Computed values

* La<sub>2</sub>Rh<sub>4</sub>FeBi<sub>3</sub> (space group No. 115): r²SCAN (remark: not the ground state) c<sub>13</sub> 110.6 GPa, c<sub>33</sub> 153.5 GPa, c<sub>44</sub> 32.83 GPa, maximum spin magnetic moment on a single atom 3.249 Bohr magnetons, Hill-averaged Poisson ratio 0.398, longitudinal sound velocity v<sub>l</sub> (polycrystalline) 3.677 km/s
* NiAl (space group No. 166): optB88-vdW c<sub>13</sub> 89.24 GPa, c<sub>33</sub> 316.8 GPa, c<sub>44</sub> 61.36 GPa, Hill-averaged Poisson ratio 0.322, longitudinal sound velocity v<sub>l</sub> (polycrystalline) 6.193 km/s, transverse acoustic velocity v<sub>T</sub> in polycrystalline form 3.176 km/s [experiment: NiAl (Pm-3m): Poisson's ratio 0.313 (298 K)]
* TiScBr<sub>6</sub> (space group No. 148): GGA-PBEsol c<sub>13</sub> 18.31 GPa, c<sub>33</sub> 61.19 GPa, c<sub>44</sub> 27.63 GPa, maximum spin magnetic moment on a single atom 0.853 Bohr magnetons, Hill-averaged Poisson ratio 0.178, longitudinal sound velocity v<sub>l</sub> (polycrystalline) 3.496 km/s
* Mg2AgAlTe4 (space group I-42m): BEEF-vdW c<sub>13</sub> 30.41 GPa, c<sub>33</sub> 46.17 GPa, c<sub>44</sub> 18.26 GPa, Hill-averaged Poisson ratio 0.333, longitudinal sound velocity v<sub>l</sub> (polycrystalline) 3.533 km/s, transverse acoustic velocity v<sub>T</sub> in polycrystalline form 1.766 km/s
* RbIrS2 (space group P63/mmc): HSE c<sub>13</sub> 40.47 GPa, c<sub>33</sub> 96.27 GPa, c<sub>44</sub> 33.81 GPa, Hill-averaged Poisson ratio 0.262, longitudinal sound velocity v<sub>l</sub> (polycrystalline) 4.460 km/s, transverse acoustic velocity v<sub>T</sub> in polycrystalline form 2.534 km/s
* kotulskite (PdTe) (space group No. 194): BEEF-vdW c<sub>13</sub> 63.09 GPa, c<sub>33</sub> 126.6 GPa, c<sub>44</sub> 16.77 GPa, Hill-averaged Poisson ratio 0.404, longitudinal sound velocity v<sub>l</sub> (polycrystalline) 3.588 km/s, transverse acoustic velocity v<sub>T</sub> in polycrystalline form 1.440 km/s
* WC-type VC: HSE c<sub>13</sub> 148.6 GPa, c<sub>33</sub> 802.8 GPa, c<sub>44</sub> 137.5 GPa, maximum spin magnetic moment on a single atom 0.767 Bohr magnetons, Hill-averaged Poisson ratio 0.254, longitudinal sound velocity v<sub>l</sub> (polycrystalline) 9.736 km/s [experiment: VC (cubic, Fm-3m): Poisson's ratio 0.22]
* NiPd2Fe (space group P4/mmm): r²SCAN c<sub>13</sub> 162.6 GPa, c<sub>33</sub> 256.6 GPa, c<sub>44</sub> 108.4 GPa, maximum spin magnetic moment on a single atom 3.487 Bohr magnetons, element-resolved orbital moment for the most magnetic element 0.054 Bohr magnetons, Hill-averaged Poisson ratio 0.318
* Pb2BO3Br (space group P321): AM05 c<sub>13</sub> 12.11 GPa, c<sub>33</sub> 30.67 GPa, c<sub>44</sub> 9.97 GPa, Hill-averaged Poisson ratio 0.305, longitudinal sound velocity v<sub>l</sub> (polycrystalline) 2.704 km/s, transverse acoustic velocity v<sub>T</sub> in polycrystalline form 1.433 km/s
* LiNaAl2Se4 (space group I-42m): GGA-PBEsol c<sub>13</sub> 27.83 GPa, c<sub>33</sub> 57.26 GPa, c<sub>44</sub> 5.24 GPa, Hill-averaged Poisson ratio 0.385
* Mg3Al2S6 (space group R3): GGA-PBEsol c<sub>13</sub> 27.54 GPa, c<sub>33</sub> 74.35 GPa, c<sub>44</sub> 16.85 GPa, Hill-averaged Poisson ratio 0.306, longitudinal sound velocity v<sub>l</sub> (polycrystalline) 5.471 km/s, transverse acoustic velocity v<sub>T</sub> in polycrystalline form 2.892 km/s
* CoNi<sub>3</sub>Cu<sub>2</sub> (space group No. 164): r²SCAN c<sub>13</sub> 111.0 GPa, c<sub>33</sub> 349.5 GPa, c<sub>44</sub> 68.06 GPa, maximum spin magnetic moment on a single atom 2.059 Bohr magnetons, Hill-averaged Poisson ratio 0.314, longitudinal sound velocity v<sub>l</sub> (polycrystalline) 5.781 km/s
* B<sub>2</sub>PN (space group No. 122): GGA-PBEsol c<sub>13</sub> 126.2 GPa, c<sub>33</sub> 462.4 GPa, c<sub>44</sub> 258.7 GPa, Hill-averaged Poisson ratio 0.146, empirically predicted hardness H<sub>V</sub> 34.00 GPa, longitudinal sound velocity v<sub>l</sub> (polycrystalline) 12.93 km/s
* La<sub>2</sub>InGaC<sub>2</sub>O<sub>2</sub> (space group No. 156): GGA-PBEsol c<sub>13</sub> 89.53 GPa, c<sub>33</sub> 171.5 GPa, c<sub>44</sub> 62.36 GPa, Hill-averaged Poisson ratio 0.294, longitudinal sound velocity v<sub>l</sub> (polycrystalline) 5.572 km/s, transverse acoustic velocity v<sub>T</sub> in polycrystalline form 3.008 km/s
* Ni<sub>7</sub>Pd<sub>2</sub> (space group No. 189): GGA-PBEsol c<sub>13</sub> 124.5 GPa, c<sub>33</sub> 366.8 GPa, c<sub>44</sub> 20.69 GPa, maximum spin magnetic moment on a single atom 0.782 Bohr magnetons, Hill-averaged Poisson ratio 0.414, longitudinal sound velocity v<sub>l</sub> (polycrystalline) 5.135 km/s
* TiIrGe (space group P-6m2): r²SCAN c<sub>13</sub> 82.76 GPa, c<sub>33</sub> 350.2 GPa, c<sub>44</sub> 62.59 GPa, Hill-averaged Poisson ratio 0.328, longitudinal sound velocity v<sub>l</sub> (polycrystalline) 5.242 km/s, transverse acoustic velocity v<sub>T</sub> in polycrystalline form 2.654 km/s
* YPtP (space group No. 187): GGA-PBEsol c<sub>13</sub> 83.45 GPa, c<sub>33</sub> 155.4 GPa, c<sub>44</sub> 59.94 GPa, Hill-averaged Poisson ratio 0.325, longitudinal sound velocity v<sub>l</sub> (polycrystalline) 4.755 km/s, transverse acoustic velocity v<sub>T</sub> in polycrystalline form 2.420 km/s
* Mg<sub>3</sub>Cd<sub>4</sub>Se<sub>7</sub> (space group No. 160): r²SCAN c<sub>13</sub> 34.82 GPa, c<sub>33</sub> 82.69 GPa, c<sub>44</sub> 14.02 GPa, Hill-averaged Poisson ratio 0.356, longitudinal sound velocity v<sub>l</sub> (polycrystalline) 3.960 km/s, transverse acoustic velocity v<sub>T</sub> in polycrystalline form 1.874 km/s
* SrVNiAs<sub>2</sub> (space group No. 119): r²SCAN c<sub>13</sub> 50.36 GPa, c<sub>33</sub> 84.67 GPa, c<sub>44</sub> 24.50 GPa, maximum spin magnetic moment on a single atom 1.547 Bohr magnetons, Hill-averaged Poisson ratio 0.301, longitudinal sound velocity v<sub>l</sub> (polycrystalline) 4.396 km/s
* V<sub>3</sub>Al (space group No. 123): N12 c<sub>13</sub> 122.2 GPa, c<sub>33</sub> 274.1 GPa, c<sub>44</sub> 28.81 GPa, Hill-averaged Poisson ratio 0.355, longitudinal sound velocity v<sub>l</sub> (polycrystalline) 6.737 km/s, transverse acoustic velocity v<sub>T</sub> in polycrystalline form 3.196 km/s
* CrIr<sub>2</sub>Ni<sub>9</sub> (space group No. 123): r²SCAN c<sub>13</sub> 175.6 GPa, c<sub>33</sub> 305.0 GPa, c<sub>44</sub> 138.4 GPa, maximum spin magnetic moment on a single atom 2.876 Bohr magnetons, Hill-averaged Poisson ratio 0.296, longitudinal sound velocity v<sub>l</sub> (polycrystalline) 5.515 km/s
* Co<sub>2</sub>MnGa (space group No. 123), initially P4/mmm, polymorph 1: r²SCAN c<sub>13</sub> 127.3 GPa, c<sub>33</sub> 233.3 GPa, c<sub>44</sub> 130.9 GPa, maximum spin magnetic moment on a single atom 3.292 Bohr magnetons, Hill-averaged Poisson ratio 0.253, longitudinal sound velocity v<sub>l</sub> (polycrystalline) 5.765 km/s [experiment: Co2MnGa (L21, Fm-3m): ordered moment 3 μB (for Mn)]
* MgLuAg2 (space group P4/mmm): r²SCAN c<sub>13</sub> 61.65 GPa, c<sub>33</sub> 104.7 GPa, c<sub>44</sub> 40.05 GPa, Hill-averaged Poisson ratio 0.314, longitudinal sound velocity v<sub>l</sub> (polycrystalline) 3.640 km/s, transverse acoustic velocity v<sub>T</sub> in polycrystalline form 1.894 km/s
* ZnAt<sub>2</sub> (space group No. 122): LDA (remark: doubtful: it relaxed to a cell whose proportions differ from the given one's by over 8%) c<sub>13</sub> 14.12 GPa, c<sub>33</sub> 25.33 GPa, c<sub>44</sub> 14.26 GPa, Hill-averaged Poisson ratio 0.260, longitudinal sound velocity v<sub>l</sub> (polycrystalline) 1.915 km/s, transverse acoustic velocity v<sub>T</sub> in polycrystalline form 1.091 km/s